DFT results

| Crystal | Symmetry | System | Method | HSE06 absorption coefficient at 365 nm [per μm] | HSE06 high-frequency dielectric constant in the independent-particle approximation |
|---|---|---|---|---|---|
| tetragonal In1 Ir2 Sb1 Ta2 | I4̄2d | wavelength: 365 | HSE06 with independent particles | 100.92 | 14.73 |